Simulation summary

At the r²SCAN level, RbLuBeF6 (No. 11) (evaluated at temperature T = 300 K) shows a cubic forces at classical thermal displacements percent of harmonic of 18, a four phonon percent of heat carrying phonons scattering of 14 and a tunnelling percent of conductivity of 15. According to r2SCAN+U, MnV2TeO7 (No. 2) (evaluated at temperature T = 600 K) has a cubic forces at classical thermal displacements percent of harmonic of 21, a four phonon percent of heat carrying phonons scattering of 10 and a tunnelling percent of conductivity of 20. According to r²SCAN, CsSn (No. 218) (evaluated at temperature T = 300 K) has a cubic forces at classical thermal displacements percent of harmonic of 24, a four phonon percent of heat carrying phonons scattering of 8 and a tunnelling percent of conductivity of 45. According to r²SCAN, SnSiO3 (No. 13) (evaluated at temperature T = 600 K) has a cubic forces at classical thermal displacements percent of harmonic of 19, a four phonon percent of heat carrying phonons scattering of 33 and a tunnelling percent of conductivity of 71. At the r2SCAN+rVV10 level, ordered SrSe0.75S0.25 (No. 166) (evaluated at temperature T = 600 K) shows a cubic forces at classical thermal displacements percent of harmonic of 27, a four phonon percent of heat carrying phonons scattering of 19 and a tunnelling percent of conductivity of 6. According to r²SCAN, Sr2TmRuO6 (P21/c) (at 300 K) has a cubic forces at classical thermal displacements percent of harmonic of 15, a four phonon percent of heat carrying phonons scattering of 10 and a tunnelling percent of conductivity of 12. According to r2SCAN+rVV10, BaLaAgTe2S (No. 63) (evaluated at temperature T = 300 K) has a cubic forces at classical thermal displacements percent of harmonic of 21, a four phonon percent of heat carrying phonons scattering of 10 and a tunnelling percent of conductivity of 5. According to r²SCAN, ZnInF6 (R-3) (at 300 K) has a cubic forces at classical thermal displacements percent of harmonic of 25, a four phonon percent of heat carrying phonons scattering of 9 and a tunnelling percent of conductivity of 10.